DFT results

Ag2MgSiTe4 (space group #82) / DFT (PBEsol) / volume 30 Å³ per atom
CoCu2RbO3 (space group #62) / PBE+U / lattice constant a 9.060 Å / lattice constant b 7.721 Å / lattice constant c 7.812 Å
Ti6AlSiC4 (space group P-6m2), -1.5% biaxial strain in the (0001) plane / DFT (PBEsol) / density of states within about 0.4 eV of the Fermi level 0.319 states/eV per atom / energy relative to the unstrained cell 7.455 meV/atom / mean in-plane stress, positive in tension -6.529 GPa
AlCu2Ta (space group #99) / DFT (PBE) / density of states within about 0.2 eV of the Fermi level 0.374 states/eV per atom / mean Fermi velocity 5.700 10⁵ m/s / shear modulus (Hill average) 65.03 GPa / Young's modulus (Hill average) 170.4 GPa / elastic constant C11 241.5 GPa / elastic constant C12 95.37 GPa
Sn2Ag3Ni3 (space group #25), -1% isotropic strain within the (010) plane / DFT (PBEsol) / lattice constant a 4.389 Å / lattice constant b 5.749 Å / lattice constant c 4.800 Å / density 10.11 g/cm³ / mean distance to the nearest neighbour 2.703 Å / shortest distance from Ni to its first shell of neighbours 2.669 Å
ordered InTe0.25Se0.5S0.25 (space group #8) / r2SCAN meta-GGA / mean electron mass 0.69 electron masses
Co3Pt2Ni3 (space group P-4m2), +2% biaxial strain in the (001) plane / EAM (force field) / energy relative to the unstrained cell 4.007 meV/atom / mean in-plane stress, positive in tension 2.603 GPa
Bi2Se (space group #164) / r2SCAN+D4 / calculated band gap 0.0 eV
ordered CdSe0.5Te0.5 (space group #160) / DFT (PBE) / density 5.418 g/cm³ / mean distance to the nearest neighbour 2.734 Å / lattice constant a 4.538 Å / lattice constant c 22.24 Å / mean distance from the Cd site to its 4 nearest neighbours 2.781 Å
ordered Na1.5Li0.5ZnS2 (space group #44) / DFT (PBEsol) / lattice constant a 3.880 Å / lattice constant b 8.443 Å / lattice constant c 11.86 Å / density 2.863 g/cm³ / mean distance to the nearest neighbour 2.465 Å / shortest distance from Na to its first shell of neighbours 2.517 Å
wolfram (space group #229) / DFT (PBEsol) / bulk modulus 324 GPa [experiment: bulk modulus = 323.2 GPa (300 K)]
AlSc2YN4 (space group #139), +3% uniaxial strain parallel to [100] / DFT (PBEsol) (remark: doubtful: the gap is so narrow that the bands may be inverted) / hole mass (harmonic mean over directions) 0.382 m_e